First-principles data

GaYLa2 (space group #63) by DFT-r2SCAN => n(La 5d) per atom summed over filled states 2.3, occupied La 5d band centre relative to EF -1.07 eV, n(La 4f) per atom summed over filled states 0.1, occupied La 4f band centre relative to EF -0.63 eV, n(Y 4d) per atom summed over filled states 1.8, occupied Y 4d band centre relative to EF -0.88 eV
Ag6HgF8 (space group R-3) by DFT-r2SCAN => n(Ag 4d) per atom summed over filled states 9.9, DOS-weighted average of E − E_VBM over occupied Ag 4d states -1.29 eV, n(Hg 5d) per atom summed over filled states 9.9, DOS-weighted average of E − E_VBM over occupied Hg 5d states -4.82 eV, n(F 2p) per atom summed over filled states 5.7, DOS-weighted average of E − E_VBM over occupied F 2p states -3.59 eV
GaCo2Tb6 (space group #71) by DFT-r2SCAN => n(Tb 5d) per atom summed over filled states 2.1, occupied Tb 5d band centre relative to EF -1.51 eV, n(Co 3d) per atom summed over filled states 7.9, occupied Co 3d band centre relative to EF -1.68 eV, n(Ga 4s) per atom summed over filled states 1.2, occupied Ga 4s band centre relative to EF -6.18 eV
Au2Ba2AsP (space group #187) by r2SCAN+rVV10 => n(Ba 5p) per atom summed over filled states 6.0, occupied Ba 5p band centre relative to EF -13.98 eV, n(Au 5d) per atom summed over filled states 9.7, occupied Au 5d band centre relative to EF -5.19 eV, n(As 4s) per atom summed over filled states 1.8, occupied As 4s band centre relative to EF -11.18 eV
Pd14CuIn (space group Amm2) by DFT-r2SCAN => n(Pd 4d) per atom summed over filled states 9.3, occupied Pd 4d band centre relative to EF -2.52 eV, n(Cu 3d) per atom summed over filled states 9.8, occupied Cu 3d band centre relative to EF -2.11 eV, n(In 5s) per atom summed over filled states 1.1, occupied In 5s band centre relative to EF -6.56 eV
ZnMg5Ca6 (space group #65) by DFT-r2SCAN => n(Zn 3d) per atom summed over filled states 10, occupied Zn 3d band centre relative to EF -7.02 eV
InAg2PdMg4 (space group #166) by DFT-r2SCAN => n(In 5p) per atom summed over filled states 3.5, occupied In 5p band centre relative to EF -2.76 eV
La6Ge3N2 (space group #139) by DFT-r2SCAN => n(Ge 4p) per atom summed over filled states 3.1, occupied Ge 4p band centre relative to EF -1.17 eV, n(N 2p) per atom summed over filled states 3.9, occupied N 2p band centre relative to EF -2.86 eV
nickel disulfide (NiS2) (space group #14) by r2SCAN+rVV10 => n(Ni 3d) per atom summed over filled states 8.7, occupied Ni 3d band centre relative to EF -2.42 eV, n(S 3p) per atom summed over filled states 4.3, occupied S 3p band centre relative to EF -5.20 eV
BiGaSe3 (space group P21/m) by r2SCAN+rVV10 => n(Se 4p) per atom summed over filled states 4.5, DOS-weighted average of E − E_VBM over occupied Se 4p states -2.40 eV
C12H36Cl2MoP4 (space group #121) by r2SCAN+rVV10 => n(Mo 4d) per atom summed over filled states 5.3, DOS-weighted average of E − E_VBM over occupied Mo 4d states -1.71 eV, n(C 2p) per atom summed over filled states 3.6, n(P 3p) per atom summed over filled states 2.9, n(H 1s) per atom summed over filled states 0.6, DOS-weighted average of E − E_VBM over occupied H 1s states -6.52 eV
BiY6P2S3 (space group #12) by DFT-r2SCAN => n(Y 4d) per atom summed over filled states 2.1, n(Bi 6s) per atom summed over filled states 1.5, occupied Bi 6s band centre relative to EF -11.48 eV, n(Bi 6p) per atom summed over filled states 3.8, occupied Bi 6p band centre relative to EF -2.72 eV, n(P 3p) per atom summed over filled states 4.0
CuRb4Ge2O7 (space group #2) by r2SCAN+U => n(Rb 4p) per atom summed over filled states 6.0, DOS-weighted average of E − E_VBM over occupied Rb 4p states -9.82 eV, n(Cu 3d) per atom summed over filled states 9.2, DOS-weighted average of E − E_VBM over occupied Cu 3d states -3.50 eV, n(Ge 4s) per atom summed over filled states 0.5, DOS-weighted average of E − E_VBM over occupied Ge 4s states -6.85 eV
Al3PdLa (space group #119) by DFT-r2SCAN => n(Al 3p) per atom summed over filled states 2.2, occupied Al 3p band centre relative to EF -2.74 eV
PaScK2Se4 (space group #10) by r2SCAN+rVV10 => n(Se 4p) per atom summed over filled states 4.8, occupied Se 4p band centre relative to EF -3.80 eV
Heusler SnHfCo2 (space group #225) by DFT-r2SCAN => n(Co 3d) per atom summed over filled states 7.9, occupied Co 3d band centre relative to EF -2.03 eV, n(Hf 5d) per atom summed over filled states 3.3, occupied Hf 5d band centre relative to EF -2.80 eV, n(Sn 5s) per atom summed over filled states 1.2, occupied Sn 5s band centre relative to EF -8.84 eV